Calculated properties

According to r²SCAN, interstitial Zn in Al7BN8 in Cm (an ordered alloy) (remark: the guest may have taken a host atom's site) has a distance from the Zn atom to its nearest neighbour, N (charge 0) of 1.94 Å.